Simulation summary

1. 2H-MoTe₂ in P6₃/mmc, Ni interstitial (Niᵢ): r2SCAN+rVV10 (remark: a lower state may be missing) unpaired electrons (charge +1) 1, unpaired electrons (charge 0) 0.0, local moment on the Ni atom (charge +1, in its PAW sphere) 0.30 μB
2. monoclinic ZrO₂ in P2₁/c, F–F defect pair (F_O–F_O), charge +1, spin 1/2, on the O site with 3 Zr at a mean 2.09 Å and the O site with 3 Zr at a mean 2.09 Å, about C1 symmetry, nucleus: F with 3 Zr at 2.20 to 2.29 Å and 1 O at 2.49 Å, part of the defect, 2.21 Å from the atom with the most spin: DFT-HSE06 (remark: in a test radical the isotropic part was over 25% off the all-electron value) isotropic ¹⁹F hyperfine coupling a -3.18 MHz, axial ¹⁹F hyperfine coupling b (A∥ = a + 2b) 8.41 MHz
3. reaction of Ta(CH₃)₃ClI with HI to form Ta(CH₃)₃I₂ and HCl in the gas phase: ωB97M-V//ωB97X-D3(BJ) (remark: this method missed its lab check on transition metals' reaction enthalpies) reaction enthalpy at 298 K 24.7 kJ/mol, Gibbs energy of reaction at 100 °C and 1 bar 29.2 kJ/mol, Gibbs energy of reaction at 200 °C and 1 bar 30.4 kJ/mol, Gibbs energy of reaction at 300 °C and 1 bar 31.7 kJ/mol, Gibbs energy of reaction at 400 °C and 1 bar 32.9 kJ/mol
4. reaction Hf(N(CH3)2)(NH3)(Cp)* → Hf(N(CH3)2)(NH2)(Cp)* + H* on Hf/N-terminated HfN(100): optB88-vdW//rev-vdW-DF2 (remark: the same calculation in rev-vdW-DF2 missed its lab check; the barrier may be too low, as DFT didn't follow the whole path) activation barrier from the adsorbed reactant 0.52 eV
5. Ta(CH₃)₃(NH₃)Cl₂* dissociation into Ta(CH₃)₃Cl₂* + NH₃* on the nitrogen-terminated (101̄1) surface of ε-TaN: rev-vdW-DF2 (remark: this method missed its lab check) activation barrier from the adsorbed reactant 0.58 eV
6. monoanion [TiCl₄(H₂O)₂]⁻ in water solution, geometry: octahedral, multiplicity: 2: ωB97M-V/SMD//B3LYP-D4 with no outer waters lowest Wiberg bond order from Ti to Cl 0.55, highest Wiberg bond order from Ti to Cl 0.72, lowest Wiberg bond order from Ti to water 0.28, highest Wiberg bond order from Ti to water 0.30
7. alpha-quartz SiO₂ in P3₂21, Sn–S defect pair (Sn_Si–S_O), total magnetic moment 0 μB for q = 0 and 1 μB for q = -1: DFT-r2SCAN mass-weighted displacement ΔQ between the charge states (0/-1) 6.41 amu^½ Å, largest displacement of an atom between the charge states (0/-1) 0.77 Å
8. TiSi₂ in Cmcm, Rh diffusing interstitially, b > c > a: DFT-r2SCAN (remark: not checked against measurements) migration barrier (within the (010) plane) 3.16 eV, upper bound on the migration barrier (in all three dimensions) 4.45 eV, solution energy at the highest saddle (against bulk Rh) 3.46 eV
9. monoclinic HfO₂, Si–Si defect pair (Si_Hf–Si_Hf), charge -2, atom: Si with 3 O at 1.76 to 1.81 Å, part of the defect: r2SCAN ΔSCF (remark: such values missed their lab check; the frozen core may make Si's shifts 10 to 20% too large) core-level Si 2p binding-energy shift (relative to Si on Hf's site at charge 0) -3.15 eV, initial-state part of the Si 2p shift (relative to Si on Hf's site at charge 0) -2.82 eV, final-state (screening) part of the Si 2p shift (relative to Si on Hf's site at charge 0) -0.33 eV
10. zinc-blende ZnS(110) with as many H₂S as top-layer Zn, one in three dissociated to SH and H, reacted O3 (split into HO2 (with H from the slab, on S) and HOS (with SH from the slab, on Zn)), coverage 0.82 × 10¹⁴ cm⁻²: r2SCAN on r2SCAN+rVV10 geometries (remark: the surface is metastable, as it has a lower form; other products may be lower) shift of the vacuum level by the adsorbate (relative to the adsorbate-free surface) 0.24 eV
11. Si(111) with every atop Si site capped by one H atom, ordered monolayer of the alkene C8H7F9 (Si-H* + R-CH=CH2 → Si-CH2CH2R*, R = 1H,1H,2H,2H-perfluorohexyl): rev-vdW-DF2 (remark: not checked against measurements; a small difference, which magnifies errors) reaction energy per added molecule (on going from 2.23 to 2.61 per nm², negative if favourable) -1.7 eV, reaction energy per added molecule (on going from 2.61 to 3.13 per nm², negative if favourable) -1.8 eV
12. gaseous CH3CF2, name: 1,1-difluoroethyl radical: binary-encounter-Bethe (BEB) theory on G0W0 levels//ωB97X-D3(BJ) (remark: not checked against measurements) total electron-impact ionization cross section at 70 eV 6.62 Å², total electron-impact ionization cross section at 100 eV 6.89 Å², total electron-impact ionization cross section at 200 eV 6.04 Å², total electron-impact ionization cross section at 500 eV 3.84 Å², total electron-impact ionization cross section at 1000 eV 2.41 Å²
13. gas-phase reaction between Al(CH₃)₃ and NH₂ yielding Al(CH₂)(CH₃)₂ and NH₃ by abstraction: ωB97M-V//ωB97X-D3(BJ) (remark: this method missed its lab check on activation energies) activation enthalpy at 298 K (from separated reactants, doublet path) -32.3 kJ/mol
14. MgCl2(10-14), ligand transfer Cl* + Hdmae → dmae* + HCl (dmae = 2-dimethylaminoethoxide), which hands dmae to a top Mg atom (originally bonded to 5 Cl), 1.56 nm² cell: transition-state theory on rev-vdW-DF2//r2SCAN+rVV10 (remark: r2SCAN+rVV10 missed its lab check on barriers; a lower path may exist) log10 of the rate constant of crossing the barrier in s⁻¹ (from the adsorbed state, 150 °C) -0.2, log10 of the rate constant of crossing the barrier in s⁻¹ (from the adsorbed state, 250 °C) 2.3, log10 of the rate constant of crossing the barrier in s⁻¹ (from the adsorbed state, 350 °C) 3.9
15. Ge in Fd3̄m, ordered alloy with tin at a site fraction x = 1/16 on the germanium sublattice, cell formula Ge₁₅Sn, SG F4̄3m, charge 0, shear plane (111), shear direction [112̄], other σij = 0: DFT-r2SCAN volume change (at 1.4% shear strain) 0.1 %, volume change (at 3.5% shear strain) 0.1 %, volume change (at 7% shear strain) 0.1 %, volume change (at 10.5% shear strain) 0.0 %, volume change (at 14% shear strain) 0.0 %, volume change (at 17.5% shear strain) -0.3 %
16. reaction Ni(CH2CHCH2)(Cp)* → Ni(CH2CCH2)(Cp)* + H* on Si-terminated NiSi2(111) precovered with 7.8 Cl per nm², A = 1.15 nm²: rev-vdW-DF2 (remark: the surface itself rearranges; the layer rearranges into a higher form than its reference, and a lower one may exist) C-H distance in the transition state (breaking bond) 1.88 Å, magnitude of the transition state's imaginary frequency (rigid slab) 500 cm-1, net Bader charge on the adsorbate in the transition state -0.31 e, zero-point correction to the forward barrier -0.21 eV